Crystal, Theory, Remark, Result
a-Sb39Se27S34 (at.%), r²SCAN+rVV10, a learned potential made the glass, harmonic heat capacity (500 K) 0.306 J/(g K); harmonic heat capacity (600 K) 0.308 J/(g K)
amorphous B69N31 at 2.935 g/cm³, r²SCAN+rVV10, a learned potential made the glass, harmonic heat capacity (500 K) 1.45 J/(g K); harmonic heat capacity (600 K) 1.61 J/(g K)
amorphous C38H33Si29 at 2.379 g/cm³, r²SCAN+rVV10, a learned potential made the glass, harmonic heat capacity (500 K) 1.25 J/(g K); harmonic heat capacity (600 K) 1.37 J/(g K)
a-(TiO2)0.86(Nb2O5)0.075(PbO)0.065, r²SCAN+rVV10, a learned potential made the glass, harmonic heat capacity (100 K) 0.214 J/(g K); harmonic heat capacity (150 K) 0.341 J/(g K); harmonic heat capacity (200 K) 0.443 J/(g K); harmonic heat capacity (250 K) 0.519 J/(g K); harmonic heat capacity (300 K) 0.575 J/(g K); harmonic heat capacity (400 K) 0.648 J/(g K)
amorphous Cu56B22P22, r2SCAN meta-GGA, a learned potential made the glass, harmonic heat capacity (500 K) 0.519 J/(g K); harmonic heat capacity (600 K) 0.529 J/(g K)
amorphous Zr63Al22Cu15 alloy (at.%), r2SCAN meta-GGA, a learned potential made the glass, harmonic heat capacity (100 K) 0.221 J/(g K); harmonic heat capacity (150 K) 0.274 J/(g K); harmonic heat capacity (200 K) 0.300 J/(g K); harmonic heat capacity (250 K) 0.314 J/(g K); harmonic heat capacity (300 K) 0.322 J/(g K); harmonic heat capacity (400 K) 0.330 J/(g K)
a-(SiO2)0.632(GeO2)0.218(Nb2O5)0.086(Ga2O3)0.063, r²SCAN+rVV10, a learned potential made the glass, harmonic heat capacity (100 K) 0.236 J/(g K); harmonic heat capacity (150 K) 0.353 J/(g K); harmonic heat capacity (200 K) 0.448 J/(g K); harmonic heat capacity (250 K) 0.525 J/(g K); harmonic heat capacity (300 K) 0.588 J/(g K); harmonic heat capacity (400 K) 0.681 J/(g K)
a-(Nb2O5)0.408(SiO2)0.493(TiO2)0.099, r²SCAN+rVV10, a learned potential made the glass, harmonic heat capacity (500 K) 0.669 J/(g K); harmonic heat capacity (600 K) 0.700 J/(g K)
a-(Ta2O5)0.397(TiO2)0.529(Bi2O3)0.074, r²SCAN+rVV10, a learned potential made the glass, harmonic heat capacity (500 K) 0.413 J/(g K); harmonic heat capacity (600 K) 0.427 J/(g K)
amorphous Ni65Ti35 alloy (at.%), r2SCAN meta-GGA, a learned potential made the glass; some cells are partly ordered, harmonic heat capacity (100 K) 0.255 J/(g K); harmonic heat capacity (150 K) 0.341 J/(g K); harmonic heat capacity (200 K) 0.384 J/(g K); harmonic heat capacity (250 K) 0.407 J/(g K); harmonic heat capacity (300 K) 0.420 J/(g K); harmonic heat capacity (400 K) 0.435 J/(g K)
a-Si0.8B0.2O1.178N0.481, r²SCAN+rVV10, a learned potential made the glass, harmonic heat capacity (100 K) 0.238 J/(g K); harmonic heat capacity (150 K) 0.390 J/(g K); harmonic heat capacity (200 K) 0.525 J/(g K); harmonic heat capacity (250 K) 0.642 J/(g K); harmonic heat capacity (300 K) 0.742 J/(g K); harmonic heat capacity (400 K) 0.897 J/(g K)
a-As40Se60 (at.%), r²SCAN+rVV10, a learned potential made the glass, harmonic heat capacity (100 K) 0.226 J/(g K); harmonic heat capacity (150 K) 0.269 J/(g K); harmonic heat capacity (200 K) 0.289 J/(g K); harmonic heat capacity (250 K) 0.300 J/(g K); harmonic heat capacity (300 K) 0.307 J/(g K); harmonic heat capacity (400 K) 0.313 J/(g K)
a-(ZrO2)0.75(Bi2O3)0.25, r²SCAN+rVV10, a learned potential made the glass, harmonic heat capacity (500 K) 0.381 J/(g K); harmonic heat capacity (600 K) 0.391 J/(g K)
amorphous Si48Se52, r²SCAN+rVV10, a learned potential made the glass, harmonic heat capacity (100 K) 0.232 J/(g K); harmonic heat capacity (150 K) 0.300 J/(g K); harmonic heat capacity (200 K) 0.347 J/(g K); harmonic heat capacity (250 K) 0.378 J/(g K); harmonic heat capacity (300 K) 0.398 J/(g K); harmonic heat capacity (400 K) 0.421 J/(g K)
amorphous Zr57Ir26Ta17 alloy (at.%), r2SCAN meta-GGA, a learned potential made the glass, harmonic heat capacity (500 K) 0.185 J/(g K); harmonic heat capacity (600 K) 0.186 J/(g K)
a-(Al2O3)0.625(HfO2)0.167(ZrO2)0.167(La2O3)0.042, r²SCAN+rVV10, a learned potential made the glass, harmonic heat capacity (100 K) 0.179 J/(g K); harmonic heat capacity (150 K) 0.299 J/(g K); harmonic heat capacity (200 K) 0.402 J/(g K); harmonic heat capacity (250 K) 0.485 J/(g K); harmonic heat capacity (300 K) 0.550 J/(g K); harmonic heat capacity (400 K) 0.637 J/(g K)
"a-Si15C85 (at.%, mass density 2.808 g cm⁻³)", r²SCAN+rVV10, a learned potential made the glass, harmonic heat capacity (100 K) 0.122 J/(g K); harmonic heat capacity (150 K) 0.269 J/(g K); harmonic heat capacity (200 K) 0.429 J/(g K); harmonic heat capacity (250 K) 0.585 J/(g K); harmonic heat capacity (300 K) 0.729 J/(g K); harmonic heat capacity (400 K) 0.969 J/(g K)
amorphous In41Sn40Ga19 oxide, r²SCAN+rVV10, a learned potential made the glass, harmonic heat capacity (500 K) 0.448 J/(g K); harmonic heat capacity (600 K) 0.462 J/(g K)
a-Ge28Si6Sb7Te59 (at.%), r²SCAN+rVV10, a learned potential made the glass, harmonic heat capacity (100 K) 0.183 J/(g K); harmonic heat capacity (150 K) 0.207 J/(g K); harmonic heat capacity (200 K) 0.218 J/(g K); harmonic heat capacity (250 K) 0.224 J/(g K); harmonic heat capacity (300 K) 0.227 J/(g K); harmonic heat capacity (400 K) 0.231 J/(g K)
a-(SrO)0.471(Al2O3)0.176(SiO2)0.353, r²SCAN+rVV10, a learned potential made the glass, harmonic heat capacity (500 K) 0.693 J/(g K); harmonic heat capacity (600 K) 0.725 J/(g K)
a-Y18.18Hf18.18O63.64 (at.%), r²SCAN+rVV10, a learned potential made the glass, harmonic heat capacity (500 K) 0.385 J/(g K); harmonic heat capacity (600 K) 0.396 J/(g K)
a-(ZnO)0.47(SiO2)0.21(SnO2)0.17(WO3)0.15, r²SCAN+rVV10, a learned potential made the glass, harmonic heat capacity (100 K) 0.196 J/(g K); harmonic heat capacity (150 K) 0.281 J/(g K); harmonic heat capacity (200 K) 0.347 J/(g K); harmonic heat capacity (250 K) 0.397 J/(g K); harmonic heat capacity (300 K) 0.436 J/(g K); harmonic heat capacity (400 K) 0.489 J/(g K)
a-(HfO2)0.575(Y2O3)0.149(SiO2)0.276, r²SCAN+rVV10, a learned potential made the glass, harmonic heat capacity (100 K) 0.145 J/(g K); harmonic heat capacity (150 K) 0.216 J/(g K); harmonic heat capacity (200 K) 0.273 J/(g K); harmonic heat capacity (250 K) 0.316 J/(g K); harmonic heat capacity (300 K) 0.349 J/(g K); harmonic heat capacity (400 K) 0.392 J/(g K)
amorphous Mo72Ni28 alloy (at.%), r2SCAN meta-GGA, a learned potential made the glass, harmonic heat capacity (100 K) 0.179 J/(g K); harmonic heat capacity (150 K) 0.230 J/(g K); harmonic heat capacity (200 K) 0.254 J/(g K); harmonic heat capacity (250 K) 0.266 J/(g K); harmonic heat capacity (300 K) 0.274 J/(g K); harmonic heat capacity (400 K) 0.281 J/(g K)